optB88-vdW run on TaGe2 (P3212), neutral Ge vacancy, 27-atom cell, Ge-rich (remark: doubtful: it includes the strain energy of another functional's geometry) finished: energy of formation = 0.69 eV
GW (G0W0@HSE06) run on Cu2NbO6V (R3) finished: theoretical energy gap = 1.07 eV